| formula | symmetry | case | functional | first inflection of the Cu K edge with a whole hole [eV] | first peak of the Cu K edge with a whole hole [eV] | cross-section at the first peak of the Cu K edge with a whole hole [Mb] | tallest peak of the Cu K edge with a whole hole [eV] |
|---|---|---|---|---|---|---|---|
| Ni-Cu-Ga-Al compound Ni<sub>4</sub>Cu<sub>4</sub>GaAl<sub>7</sub> | P-43m, #215 | element: Cu, hole: whole | r²SCAN, with a whole hole | 8994.1 | 9009.1 | 0.0245 | 9019.0 |